Computed values

Crystal  System  Method  Remark  Calculated mean energy of the lowest minority-spin V d level in the gap (above the valence band edge) [eV]  Calculated bottom of the lowest minority-spin V d level in the gap (above the valence band edge) [eV]  Calculated top of the lowest minority-spin V d level in the gap (above the valence band edge) [eV]  Filling of the lowest minority-spin V d level in the gap [%]  Share on V of the lowest minority-spin V d level in the gap [%]
4H-SiC (P63mc) with V on 2.78% of the C sites (1.3×10²¹ cm⁻³)  periodic array of neutral dopants, site beside 4 Si (hexagonal), at the undoped r2SCAN lattice, site symmetry m, no spin-orbit coupling  HSE06 on r2SCAN geometries  not checked against measurements; another form is close in energy, and other methods may prefer it  0.67  0.57  0.810  100  43